NbIr (P4/mmm), Be substituting for Ir, 1 in 16 by r2SCAN-L (remark: doubtful: it includes the strain energy of another functional's geometry) -> substitutional energy 1.25 eV
Au2Cs3Br (#123) by vdW-DF2 (remark: doubtful: it includes the strain energy of another functional's geometry) -> ΔHf -1.21 eV/atom
ordered MgSe0.5Te0.5(11-20) surface (#166), 10.0 Å film by DFT (LDA) -> surface energy 0.82 J/m^2
CrIr3 (Pm-3m) by DFT (LDA) -> density of states N(E) averaged over approximately EF ± 0.4 eV 0.814 states/eV per atom, spin polarisation near the Fermi level 27.73 %, highest spin moment of any atom 1.319 μ_B
InAlO3 (R3), neutral Al vacancy (site 1 of 2), 40-atom cell by r2SCAN-L -> net spin magnetic moment per cell 3 μ_B, highest spin moment of any atom 0.476 μ_B
NbNiAl2 (P4/mmm), (110) surface, 6.0 Å film by BLYP -> density of states N(E) averaged over approximately EF ± 0.2 eV 0.678 states/eV per atom
CuLuO2 (#166) by MACE-MPA-0 (machine-learned potential) -> cell volume per atom 14.7 Å3/atom
TaNbW2 (Fm-3m), (110) surface, 11.3 Å film by DFT-HSE06 (remark: doubtful: it includes the strain energy of another functional's geometry) -> surface energy 3.11 J/m^2
Zn2Pt9Nb (#123), neutral missing Pt atom (site 3 of 4), 24-atom cell by DFT-PBEsol -> density of states N(E) averaged over approximately EF ± 0.4 eV 0.651 states/eV per atom
GaVHf, thin (100)-oriented layer, about 9 Å thick (on the ordered crystal's own axes), with In for the outermost Ga by DFT-r2SCAN -> calculated VBM–CBM gap 0.00 eV
LaNi6Si4 (P-6m2), Bi substituting for Si (9-fold site), 1 in 12 by MACE-MPA-0 (machine-learned potential) -> substitutional energy 2.60 eV
MoW3S4Se2Te2 (#156), neutral missing Mo atom, 48-atom cell, from the pure elements by r2SCAN+rVV10 (remark: doubtful: it includes the strain energy of another functional's geometry) -> formation enthalpy 6.51 eV